First-principles data

Task: estimate the DFT-r2SCAN result for monoclinic Fr2CsHF2 (C2/m, #12).
Answer: mean distance from Fr to its 6 nearest neighbours 3.114 Å and mean distance from Cs to its 6 nearest neighbours 3.104 Å